DFT results

Within PBEsol, BeMg4Te5 (I-4) is found to have a density of 4.012 g/cm³, a mean distance to the nearest neighbour of 2.615 Å, a lattice constant a of 9.892 Å, a lattice constant c of 6.296 Å and a mean distance from the Mg site to its 4 nearest neighbours of 2.788 Å.
Within r2SCAN, Hf₂Rh₂Zn (No. 127) is found to have a density of 11.98 g/cm³, a mean distance to the nearest neighbour of 2.669 Å, a lattice constant a of 7.372 Å, a lattice constant c of 3.205 Å and a mean distance from the Rh site to its 9 nearest neighbours of 2.755 Å.